Simulation summary

## amorphous SiO2 with 4.1 OH per nm², reaction O-H* + MoOF4 → O-MoOF3* + HF at a full inhibitor layer of acetic acid (bound by AcOH + OH* → C2H3O2* + H2O; 3.4 per nm²), less one molecule per cell,, 1.45 nm² cell
HSE06-D3(BJ)//r2SCAN+rVV10 results
remark: not checked against measurements; one patch of a glass that a learned potential made; the slab has a lower form
transition-state energy (relative to the separated reactants): 0.07 eV
activation barrier (from the adsorbed state): 1.06 eV
shift of the transition-state energy by the inhibitor (inhibited less uninhibited surface, each at its best site): 0.58 eV
reaction energy (from the separated reactants to the adsorbed products): -0.82 eV
reaction energy (from the separated reactants to the separated products): -0.18 eV